Computed values

compound	system	method	remark	average change in carbon 1s binding energy from its perfect-crystal value for 4 atoms 3.0 Å from the defect center (initial-state approximation) [eV]	average change in carbon 1s binding energy from its perfect-crystal value for 2 atoms 3.1 Å from the defect center (initial-state approximation) [eV]	C 1s BE(defective) − BE(pristine), initial state only, 2-atom mean for the lower-valued of 2 kinds of site at 3.3 Å from the defect centre [eV]	carbon 1s initial-state chemical shift in binding energy, referenced to the perfect lattice and averaged over the 2 atoms in the higher-valued of 2 distinct sets lying 3.3 Å from the centre of the defect [eV]	initial-state C 1s core-level binding energy shift relative to the pristine crystal for an atom 4.8 Å from the defect center [eV]
4H-silicon carbide	fluorine–boron complex (F(i)–B(C)), polytype 4H, defect charge +2, C position with 4-fold Si coordination at 1.89 Å	r²SCAN	such values missed their lab check	0.88	1.27	0.65	0.72	1.33